DFT results

When the Pb$_{In}$ defect in InZn$_2$AuLa (No. 119) (1 in every 5 substituted) is calculated with GGA-PBEsol, the density of states within about 0.4 eV of the Fermi level is 0.607 states/eV per atom.
When GaBP2 (P3m1) is calculated with PET-OMat-S+D3(BJ) (machine-learned potential), the elastic constant C44 is 57.05 GPa, the Poisson's ratio (Hill average) is 0.235, the Vickers hardness (empirical estimate) is 10.72 GPa, the longitudinal speed of sound in a polycrystal is 7.332 km/s, the transverse speed of sound in a polycrystal is 4.315 km/s and the elastic Debye temperature is 570.9 K.
We ran r²SCAN on AgAu3GeSb3 (Pm-3m) and found that its energy of formation is 0.1 eV per atom.
We ran HISS on Nb3Mo9S6As2Se16 (P321) (middle pair) (remark: doubtful: it includes the strain energy of another functional's geometry) and found that its interaction energy of the pair (negative for attraction) is 0.056 eV.